Computed values

Compound	Symmetry	Method	Remark	Energy of mixing from Ca2BiSbO6 and Sr2BiSbO6 in the R3 structure [meV/atom]
SrCaBiSbO6	R3, no. 146	SevenNet-0 (machine-learned potential)	doubtful: the cell and its end members may not have kept one structure	13.99